Calculated properties

Within r2SCAN+rVV10, a ZrSe$_{2}$/MoTe$_{2}$ van der Waals heterostructure is found to have an areal binding energy of 15.9 meV Å⁻², an interlayer distance of 3.61 Å and an interfacial dipole of 0.202 eV. BiTeBr on SiH was studied in r2SCAN+rVV10, where its areal binding energy equals 6.93 meV Å⁻², its interlayer distance equals 2.74 Å and its interfacial dipole equals -0.00469 eV. Within r2SCAN+rVV10, a ZnPS$_{3}$/SnS$_{2}$ van der Waals heterostructure is found to have an areal binding energy of 13.0 meV Å⁻², an interlayer distance of 3.44 Å and an interfacial dipole of -0.00349 eV. Within r2SCAN+rVV10, In2Se3-oct on MoSi2N4 is found to have an areal binding energy of 16.4 meV Å⁻², an interlayer distance of 3.37 Å and an interfacial dipole of 0.303 eV.